Calculated properties

Within r2SCAN, Y₄C₂Te (Cmcm) is found to have an electrons per atom (filled shells, Y 4d) of 2.0, an electrons per atom (filled shells, C 2p) of 3.4, a band centre from the Fermi level (filled shells, C 2p) of -1.88 eV, an electrons per atom (filled shells, Te 5s) of 1.6, a band centre from the Fermi level (filled shells, Te 5s) of -12.73 eV and an electrons per atom (filled shells, Te 5p) of 4.5.
Within r2SCAN, CrFe₃ (Cmmm) is found to have a reflectance (450 nm) of 57 %, a reflectance (550 nm) of 57 %, a reflectance (633 nm) of 59 % and a reflectance (650 nm) of 59 %.
Within r2SCAN+rVV10, Rb₄BiH (Cmcm) is found to have a distance to the next valence band of 0.10 eV.
Within r2SCAN+rVV10, Y₆ZnSb₂ (P6̄2m) is found to have a shear modulus of 38.0 GPa, a Young's modulus of 95.0 GPa, a Poisson ratio of 0.25, a density of 5.62 g/cm³, a hydrostatic bulk modulus of 62.7 GPa and a universal anisotropy index of 0.26.
Within r2SCAN+rVV10, Cs₂VTe₃ (Cmcm) is found to have a hole mass (along c) of 0.28 m_e.
Within r2SCAN+rVV10, Sr₅Al₂Sb₆ (Pbam) is found to have a nearest neighbours (Al–Sb) of 2.69 Å, a nearest neighbours (Sb–Sb) of 2.87 Å and a nearest neighbours (Sr–Sb) of 3.29 Å.
Within r2SCAN+rVV10, C₁₅H₉N₃O₂ (P1̄) is found to have a hole mass (at 4° from the normal to the ab plane) of 2.6 m_e, a hole mass (at 3° from b) of 11 m_e and a hole mass (at 4° from the normal to the bc plane) of 21 m_e.
Within r2SCAN, YSc2MgRh4 (R-3m) is found to have a formation energy of -0.9 eV/atom.
Within r2SCAN+U, TlFeF₆ (P3̄1c) is found to have a nearest neighbours (Fe–F) of 1.94 Å and a nearest neighbours (Tl–F) of 2.17 Å.
GaV₂Te₄ (C2/m) was studied in r2SCAN+rVV10, where its band centre from the Fermi level (filled shells, Te 5s) equals -11.31 eV, its electrons per atom (filled shells, Te 5p) equals 4.4 and its band centre from the Fermi level (filled shells, Te 5p) equals -2.90 eV.
Within r2SCAN+rVV10, MgTi₃S₆ (P3̄m1) is found to have a spin polarisation of current of 72 %.
Within r2SCAN+rVV10, Cs₃YNp₂Se₆ (C2/m) is found to have an effective density of valence states at 300 K of 3e+19 per cm³, a distance to the next valence band of its spin of 0.09 eV and a distance to the valence top of the other spin of 1.59 eV.
CsLiPuBr₅ (C2/c) was studied in r2SCAN+U, where its site moments (Pu) equals 4.81 μB.
Within r2SCAN, V₄AuGeN₂ (P6̄m2) is found to have a plasma frequency of 2.84 eV, a rms Fermi velocity of 2.86 ×10⁵ m/s, a resistivity times mean free path of 19.2 ×10⁻¹⁶ Ω m², a lowest plasma frequency of 1.88 eV, a highest plasma frequency of 3.21 eV and a resistivity times mean free path along best axis of 15.7 ×10⁻¹⁶ Ω m².
Sc₃PtGa₃ (C2/m) was studied in r2SCAN, where its mean Bader charge (Sc) equals 1.57 e, its mean Bader charge (Pt) equals -1.88 e and its mean Bader charge (Ga) equals -0.94 e.
Within r2SCAN, In₂Ga₃ (Fdd2) is found to have an electrons per atom (filled shells, Ga 4p) of 2.0 and a band centre from the Fermi level (filled shells, Ga 4p) of -3.81 eV.